Simulation summary

At the GGA-PBEsol level, Rb2HfIBr5 [I4mm] (remark: without LO-TO splitting) shows a maximum zone-center phonon frequency (no LO-TO splitting) of 198 cm^-1.
According to SevenNet-l3i5 (machine-learned potential), SrMg2Si2 [I4/mmm] has a lowest zone-center optical phonon frequency (negative if imaginary) of 93.64 cm^-1.